| formula | space group | method | local magnetic moment on Hg [μB] |
|---|---|---|---|
| CsHg(SO4)2 | P-3 | r²SCAN | 0.11 |